Simulation summary

Formula	Symmetry	System	Functional	Remark	Result
cubic Cu	Fm3̄m	freestanding 1.86 nm thick membrane with (111) surface orientation, made, slab of 9 atomic layers, ordered O adlayer (9 atoms/nm²) on the top surface, 300 K, transport along [12̄1]	r2SCAN	not checked against measurements; magnetic here, unlike the bulk, perhaps spuriously; functionals differ widely on its moments	width-normalized ballistic conductance at ΔEF = -0.2 eV 21.0 G₀/nm; width-normalized ballistic conductance at ΔEF = -0.1 eV 21.9 G₀/nm; width-normalized ballistic conductance at ΔEF = +0.1 eV 20.3 G₀/nm; width-normalized ballistic conductance at ΔEF = +0.2 eV 20.5 G₀/nm
hexagonal Pd₂Si	P6̄2m	freestanding 1.12 nm thick membrane with (101̄0) surface orientation, made, slab of 14 atomic planes cleaved to leave Pd 0.34 Å above the underlying Si plane on each face, conduction along [12̄10] at 300 K	r2SCAN	not checked against measurements	ballistic conductance per unit width G/W 4.89 G₀/nm; Sharvin conductance per unit area 0.338 ×10¹⁵ S/m²; ballistic conductance per unit area relative to bulk 0.944; CRTA conductivity divided by the bulk value at identical τ 0.634
cubic Rh	Fm3̄m	freestanding 1.75 nm thick membrane with (110) surface orientation, made, d = 13 ML, current parallel to [11̄0], T = 300 K	r2SCAN	not checked against measurements; magnetic here, unlike the bulk, perhaps spuriously; functionals differ widely on its moments	width-normalized ballistic conductance at ΔEF = -0.2 eV 36.8 G₀/nm; width-normalized ballistic conductance at ΔEF = -0.1 eV 36.2 G₀/nm; width-normalized ballistic conductance at ΔEF = +0.1 eV 34.9 G₀/nm; width-normalized ballistic conductance at ΔEF = +0.2 eV 34.5 G₀/nm
Ir	Fm-3m	free-standing 1.77 nm thick (110) film, 13 atomic layers, 300 K, current along [1-10]	PBEsol + non-self-consistent spin-orbit coupling on rescaled r2SCAN geometries	not checked against measurements	ballistic conductance per unit width G/W 31.5 G₀/nm; Sharvin conductance per unit area 1.38 ×10¹⁵ S/m²; ballistic conductance per unit area relative to bulk 0.713; CRTA conductivity divided by the bulk value at identical τ 0.524
cubic CoAl	Pm3̄m	freestanding 1.22 nm thick membrane with (111) surface orientation, made, 15 atomic layers thick, Al-terminated top and bottom, current in the [101̄] direction at 300 K	PBEsol	not checked against measurements	ballistic conductance per unit width G/W 8.06 G₀/nm; Sharvin conductance per unit area 0.511 ×10¹⁵ S/m²; ballistic conductance per unit area relative to bulk 1.17; CRTA conductivity divided by the bulk value at identical τ 0.967
tetragonal MoSi₂	I4/mmm	freestanding 0.78 nm thick membrane with (001) surface orientation, made, 6 atomic layers, Si termination top and bottom, bulk-truncated d12(Si–Mo) = 1.29 Å, ordered N adatoms (9.7 nm⁻²) on the top face only, 300 K, I ∥ [110]	RPBE on rescaled r2SCAN geometries	not checked against measurements	width-normalized ballistic conductance at ΔEF = -0.2 eV 4.16 G₀/nm; width-normalized ballistic conductance at ΔEF = -0.1 eV 5.12 G₀/nm; width-normalized ballistic conductance at ΔEF = +0.1 eV 6.96 G₀/nm; width-normalized ballistic conductance at ΔEF = +0.2 eV 6.60 G₀/nm
IrAl	Pm-3m	free-standing 1.05 nm thick (100) film, 7 atomic layers, both faces Al-terminated, 300 K, current along [010]	PBEsol + non-self-consistent spin-orbit coupling on rescaled r2SCAN geometries	not checked against measurements; run without spin, though it may be magnetic	width-normalized ballistic conductance at ΔEF = -0.2 eV 6.17 G₀/nm; width-normalized ballistic conductance at ΔEF = -0.1 eV 7.43 G₀/nm; width-normalized ballistic conductance at ΔEF = +0.1 eV 8.86 G₀/nm; width-normalized ballistic conductance at ΔEF = +0.2 eV 9.11 G₀/nm
cubic NiSi₂	Fm3̄m	freestanding 2.18 nm thick membrane with (111) surface orientation, made, slab of 21 atomic planes cleaved to leave Si 0.78 Å above the underlying Ni plane on each face, conduction along [12̄1] at 300 K	r2SCAN	not checked against measurements	ballistic conductance per unit width G/W 13.8 G₀/nm; Sharvin conductance per unit area 0.490 ×10¹⁵ S/m²; ballistic conductance per unit area relative to bulk 0.857; CRTA conductivity divided by the bulk value at identical τ 0.710
CuAl2	I4/mcm	free-standing 0.75 nm thick (101) film, 12 atomic layers, both faces Al-terminated and cut 0.34 Å above the next Cu layer, with 4.3 H atoms/nm² adsorbed in an ordered layer on the top face, 300 K, current along [1-1-1]	r2SCAN	not checked against measurements	ballistic conductance per unit width G/W 4.73 G₀/nm; Sharvin conductance per unit area 0.490 ×10¹⁵ S/m²; ballistic conductance per unit area relative to bulk 0.513; CRTA conductivity divided by the bulk value at identical τ 0.274; ballistic conductance normalised by that of the bare film for the same transport direction 0.760
cubic Ag	Fm3̄m	freestanding 4.03 nm thick membrane with (111) surface orientation, made, d = 17 ML, current parallel to [101̄], T = 300 K	PBEsol on rescaled r2SCAN geometries	not checked against measurements	width-normalized ballistic conductance at ΔEF = -0.2 eV 45.6 G₀/nm; width-normalized ballistic conductance at ΔEF = -0.1 eV 46.3 G₀/nm; width-normalized ballistic conductance at ΔEF = +0.1 eV 47.0 G₀/nm; width-normalized ballistic conductance at ΔEF = +0.2 eV 47.3 G₀/nm
cubic Mo₃Si	Pm3̄n	freestanding 0.46 nm thick membrane with (111) surface orientation, made, 7 atomic layers thick, Si-terminated top and bottom, current in the [101̄] direction at 300 K	PBEsol + non-self-consistent spin-orbit coupling on rescaled r2SCAN geometries	not checked against measurements	ballistic conductance per unit width G/W 1.74 G₀/nm; Sharvin conductance per unit area 0.295 ×10¹⁵ S/m²; ballistic conductance per unit area relative to bulk 0.387; CRTA conductivity divided by the bulk value at identical τ 0.0929
cubic Al₃Sc	Pm3̄m	freestanding 0.71 nm thick membrane with (111) surface orientation, made, slab of 3 atomic layers, ordered H adlayer (3.5 atoms/nm²) on the top surface, 300 K, transport along [12̄1]	RPBE on rescaled r2SCAN geometries	not checked against measurements	width-normalized ballistic conductance at ΔEF = -0.2 eV 4.25 G₀/nm; width-normalized ballistic conductance at ΔEF = -0.1 eV 3.60 G₀/nm; width-normalized ballistic conductance at ΔEF = +0.1 eV 3.36 G₀/nm; width-normalized ballistic conductance at ΔEF = +0.2 eV 4.35 G₀/nm